Simulation summary

Q: What does PBEsol+D3(BJ) give for BeZnCd2S4 in P-42m (remark: doubtful: the cell and its end members may not have kept one structure)?
A: The mixing enthalpy with respect to P-43m BeCd3S4 and P-43m BeZn3S4 is 13.12 meV/atom.